- Hf2VTa6C6 [Immm]: MS-PBEl average DOS within approximately ±0.4 eV of the Fermi level 0.412 states/eV per atom, largest on-site spin moment 0.000 μ_B
- BaZn3Ga4 [P4/mmm], V_Ba (q = 0), 32-atom cell, from the pure elements: PET-MAD-S 1.6 (machine-learned potential) formation energy 3.4 eV
- Ta2RuN3 [P-62m]: r²SCAN volume 11 Å3/atom
- BaMg2As2 [I4/mmm], (100) surface, 4.3 Å film: TASK E_vac − E_CBM 1.0 eV